Simulation summary

Ga2B4N3P3 [C222] / GGA-PBEsol / transverse acoustic velocity v_T in polycrystalline form 5.263 km/s / Debye temperature (elastic) 797.0 K
calcium yttrium scandium sulfide (Ca4YScS6) [C2/m], fixed Ca4YScSe6 cell / r²SCAN+SOC / DOS near E_F (about ±0.4 eV) 0.423 states/eV per atom
CaMg3Au4 intermetallic [P4/mmm] / PET-MAD-S 1.6 (machine-learned potential) / elastic modulus C44 29.06 GPa / polycrystalline Poisson's ratio ν (Hill average) 0.348 / v_L (polycrystal) 3.227 km/s / transverse acoustic velocity v_T in polycrystalline form 1.556 km/s / Debye temperature (elastic) 194.5 K
Ga2AlN2Sb [Cm] / GGA-PBEsol (remark: without LO-TO splitting) / highest Γ-point phonon frequency 709 cm^-1
thortveitite-type scandium disilicate / DD-r²SCANH / computed E_g 8.1 eV
Mg3ZnO4 [P-6m2] / GGA-PBEsol / computed min. direct gap 2.690 eV
rock-salt TiC [Fm-3m], +1.5% uniaxial strain along [001], other dimensions held / PET-MAD-S 1.6 (machine-learned potential) (remark: without LO-TO splitting) / highest Γ-point phonon frequency 467 cm^-1
SiSTe [R-3m], +1.5% (0001) biaxial strain, out-of-plane dimension fixed / rVV10 (remark: without LO-TO splitting) / highest Γ-point phonon frequency 382 cm^-1